First-principles data

r2SCAN-D4/SMD//B3LYP-D4 with 12 explicit outer waters run on Ru(CH2N5)(H2O)5+ + CH2N5- = Ru(CH2N5)2(H2O)4 + H2O (aqueous), ligand, in any protonation state: 5-aminotetrazolate (remark: the same calculation in ωB97M-V/SMD missed its lab check; the method's mean absolute error on like measurements is 2.9 log units) finished: base-10 logarithm of the binding constant K at 25 °C = 9.9
DFT (r2SCAN) run on amorphous indium gallium zinc oxide with an atomic ratio of In:Ga:Zn = 2:3:1, O atom (bonded to 1 In and 2 Ga; to 1 In, 2 Ga and 1 Zn without the defect; 3.34 Å from the defect) at interstitial H (charge -1; as a hydroxyl; nearest metals In at 2.6 Å, In at 2.7 Å, In at 2.7 Å, In at 2.8 Å and In at 2.9 Å) (remark: not checked against measurements; a learned potential made the glass; it may ionize in a larger cell; metals trap two of the electrons, and in HSE06 such forms are almost never as stable as charge +1; includes a lasting rearrangement of the glass; without the cell's charged background, about 0.2 eV higher per unit of positive charge; with the core hole its sign may differ) finished: initial-state O 1s core-level binding energy shift relative to the O average in the defect-free film = -0.32 eV, O 1s binding energy shift in the initial-state approximation, relative to the same atom without the defect = -0.63 eV
LAK on r2SCAN geometries run on amorphous indium gallium zinc oxide with an atomic ratio of In:Ga:Zn = 2:1:1, O atom (bonded to 1 In, 1 Ga and 1 Zn; 3.13 Å from the defect) at an O vacancy with one H 3.4 Å away (charge -1; as H on metal; the missing O was bonded to 3 In and 1 Zn; the metals nearest to the vacant site are Ga at 1.6 Å, In at 1.7 Å, In at 2.4 Å, Zn at 3.0 Å and In at 3.6 Å) (remark: such values missed their lab check; a learned potential made the glass; metals trap two of the electrons, and in HSE06 such forms are almost never as stable as charge +1) finished: ¹⁷O quadrupole coupling C_Q (eQV_zz/h) = 4.26 MHz
rev-vdW-DF2 run on bare monoclinic ZrO2(-111), ordered monolayer of the thiol C4H10S (R-SH → RS* + H*, R = butyl, H* on a surface anion), 4.51 molecules per nm², 2 per cell (remark: this kind of calculation missed its lab check; such changes were mostly too negative; protons moved, so the layer isn't quite the equation's product) finished: work function shift relative to the uncoated surface, from the vacuum potential step in the absence of band bending = -1.39 eV
DFT (r2SCAN) run on diffusion of the pair of substitutional C and a vacancy on Si sites along the (101) twin boundary in MnP-type NiSi (remark: not checked against measurements) finished: defect formation energy at the boundary minus that of the same defect in bulk NiSi = -0.24 eV
DFT (r2SCAN) run on amorphous In-Zn-O with In:Zn = 1:2, O atom (bonded to 3 In and 1 Zn; 2.64 Å from the defect) at interstitial H (charge -1; as H on metal; nearest metals Zn at 1.6 Å, In at 1.8 Å, Zn at 2.4 Å, Zn at 2.9 Å and Zn at 3.1 Å) (remark: such values missed their lab check; a learned potential made the glass; usually not the lowest form at this charge) finished: ¹⁷O quadrupole coupling C_Q (eQV_zz/h) = 1.87 MHz, EFG tensor asymmetry = 0.63
BEEF-vdW on rescaled rev-vdW-DF2 geometries run on Nb in place of one N atom 2.1 Å below the TiN(100) surface (remark: the same calculation in rev-vdW-DF2 missed its lab check on pure metals; metastable, as a structure with a displaced host atom lies over 1 eV lower) finished: substitution energy E_sub, Nb on N site, μ_Nb = μ(bulk Nb), μ_N = μ(NH3, gas) − 3/2 μ(H2) = 10.65 eV, energy of segregation from the corresponding site 4.3 Å deep to this site (negative if favorable) = 0.31 eV
PBEsol on HSE06 geometries run on MgO, vacancy-F pair (V_{Mg}–F_{O}), charge 0, spin 1/2, about C4v symmetry, nucleus: O with 5 Mg at 2.01 to 2.06 Å, 3.06 Å from the atom with the most spin, mean of 4 alike (remark: HSE06, which gave the structure, may spread the hole too far) finished: ¹⁷O isotropic hyperfine coupling constant = -1.45 MHz, axial component of the ¹⁷O hyperfine tensor, (A∥ − A_iso)/2 = -7.17 MHz, ¹⁷O CQ = 1.08 MHz, spin-up minus spin-down electron count in the atom's Voronoi cell = 0.046 electrons
PBEsol ΔSCF on r2SCAN+rVV10 geometries run on (111) surface of iridium with 25% of its fcc hollows occupied by oxygen in a 2×2 superstructure, C atom (in C4CrO4; bonded to O and Cr, and to 2 Ir of the surface) of reacted Cr(CO)6 (split into C4CrO4 (on Ir), CO2 (with O from the slab, with no bond to the surface) and CO (on Ir)), θ = 0.98 nm⁻² (remark: its lab check passed, but had no case like this; other products may be lower) finished: C 1s core-level binding energy relative to EF (calibrated against one experimental peak) = 285.79 eV
rev-vdW-DF2 run on Y2O3(111) (bixbyite, hydroxylated, 3.1 bridging OH/nm²), band of the bend of OH bonded to three Y (the lower in wavenumber of 2 such; one mode per cell) at the reacting site before the step O-H* + SiMe3(NMe2) → O-SiMe3* + HNMe2, supercell cross-section 1.9 nm² (remark: such values missed their lab check in r2SCAN+rVV10) finished: harmonic vibrational frequency = 491 cm-1
r2SCAN+rVV10//rev-vdW-DF2 run on the reaction TiCl4* + H* → TiCl3* + HCl* on Al-terminated Al3Ti(110) precovered with 17.1 H per nm², 1.4 nm² cell (remark: the same calculation in rev-vdW-DF2 missed its lab check on clean surfaces' barriers; the barrier may be far too high, as the path may not begin at the reactant's lowest pose; the surface itself rearranges; the layer rearranges into a higher form than its reference, and a lower one may exist; the search may have missed a lower arrangement of the layer; it binds differently on the clean surface) finished: difference in gas-referenced transition-state energy between the covered and clean surfaces (covered − clean) = 1.72 eV
DD-r2SCAN run on rutile GeO2, As-Al pair (As_{Ge}–Al_{Ge}), most stable configuration of each charge state (remark: not checked against measurements) finished: relaxation volume in charge state 0 = -1.6 Å3, strain derivative of the formation energy in charge state 0 under tensile biaxial strain in the (001) plane = 21 meV/%, strain derivative of the defect formation energy under uniaxial tension along [100], charge state 0 = 5 meV/%